Compound  Space group  System  Functional  Remark  Computed bandgap [eV]  experimental value
tetragonal MgIn2SnAs4  I-42m  +1% biaxial strain parallel to (001)  evGW0@r2SCAN  -  0.82  -
Ra2ZrTiO6  Fm-3m  -  PBE0  -  4.59  -
RuSn2  I4/mcm  +2% biaxial strain in the (110) plane  HISS  -  0.00  -
orthorhombic ordered Sn0.1Ge0.3Si0.6  Imm2  +3% biaxial strain parallel to (100)  r2SCAN+rVV10  -  0.00  -
SrHN  Cmcm  -  HSE06  -  2.44  -
rhombohedral YGaH6  R-3m  keeping the YRhH6 lattice  r²SCAN  -  0.00  -
tetragonal ordered Cd0.75Zn0.25Se  P-4m2  -  evGW0@r2SCAN  -  1.66  -
magnesium metasilicate post-perovskite  -  [010] axis strained uniaxially by +1%  RS-DDH  -  8.21  unstrained MgSiO3 (enstatite, Pbca): band gap 8.8 eV (300 K, normal-incidence specular reflectance)
orthorhombic H5NBr2  Imm2  4 GPa  DD-r2SCANH  doubtful: the step to a band edge, which was taken from another method's bands, may not hold here  7.56  -
trigonal TaMoS3Te  P3m1  -2% biaxial strain parallel to (0001)  HSE06+D3(BJ)  -  0.00  -
Ti2InN  P63/mmc  -  HSEsol  -  0.00  band gap 0 eV (Cr2AlC type, a metal, no gap)
orthorhombic Hf2PbSiO8  Cmm2  keeping the Hf2SnSiO8 lattice  mBJ  -  2.82  -
tetragonal Rb2VF4  I4/mmm  -  r²SCAN  -  1.87  -
cubic HfPtCu4  F-43m  -  SCAN  -  0.00  -
orthorhombic Fr2CuAgTiS4  C222  [010] axis strained uniaxially by -2%  SCAN+rVV10  -  1.86  -
ZB indium phosphide  -  shear strain of +1.2% between the [110] and [001] directions  WC  -  0.50  unstrained InP (sphalerite, F-43m): band gap 1.35 eV (at Γ)
orthorhombic Fr4AgBr3  Cmmm  -  HSE06  -  2.29  -
trigonal LiLaSe2  P-3m1  -  GW (G₀W₀@HSE06)  -  2.97  -
tetragonal BaTiN2  I-42d  10 GPa  HSE06  -  2.77  -
trigonal SnHgS2  P3m1  [11-20] axis strained uniaxially by +1.5%  PBEsol  doubtful: it relaxed to a cell whose proportions differ from the given one's by over 8%  0.15  -
monoclinic SnGe5S2Te4  Cm  [100] axis strained uniaxially by -1%  GLLB-SC  -  0.81  -
rhombohedral SnZn3Se3Te  R3m  -  r2SCAN+SOC  -  0.00  -
tetragonal Ga2Se2Te  I41md  -  B1WC  -  2.62  -
Ru2CuAl3  Amm2  -  BEEF-vdW  -  0.00  -